Simulation summary

r2SCAN+rVV10 gives CrHfO₅ (space group #12) a calculated bandgap of 1.8 eV.

PBEsol predicts that a (012) slab of LiFe₂Mo₃N₆ (space group #63) has a WF of 4.2 eV.

r2SCAN predicts that AgPt₂S₃ (space group #164) has a D_calc of 8.76 g/cm^3 and an E_hull (compound itself excluded from the hull) of -5 meV per atom.

r2SCAN predicts that Sc3B (space group R-3m) (remark: the magnetic order is undecided) has a largest local moment of 0.43 μ_B, a net magnetization of 0.19 T, an absolute value of the spin polarization at EF of 8 % and an energy gain of the FM state over the most stable alternative spin configuration of 1 meV per magnetic atom.

r2SCAN+rVV10 gives Ag₄ZnS₃ (space group #6) an E_f of -0.3 eV per atom.

r2SCAN+rVV10 gives Ti₂Ni₃Bi₃ (space group #2) a D_calc of 9.42 g/cm^3, an E_hull (compound itself excluded from the hull) of 56 meV per atom, an E_coh of 4.28 eV per atom and a density of states at the Fermi level of 0.59 per eV per atom.

r2SCAN gives a (102̄) slab of Ca₂SiO₄ (space group #7) a surface energy of 0.0 J/m2.

r2SCAN+U predicts that MgVO₃ (space group #63) has an incompressibility of 120 GPa.

r2SCAN predicts that Cu₃InO₃ (space group #167) has a net magnetization of 0.0 Bohr magnetons per atom.

PBEsol+DMFT at 600 K with a fixed double counting gives BaFe₂P₄ (space group #139) (double counting: fixed, bands: pbesol, kelvin: 600) a magnetic-ion PDOS normalized to the total DOS at the poorer DMFT gap edge (0 when the gap is absent or determined by a wide band) of 0.00 %.

r2SCAN predicts that a (213̄0) slab of LiBa₃RuIrO₉ (space group #186) has a surface energy of 0.8 J/m2.

r2SCAN predicts that the (110) surface of C11b NbSi2 (space group I4/mmm) has a surface energy of 2.0 J/m2.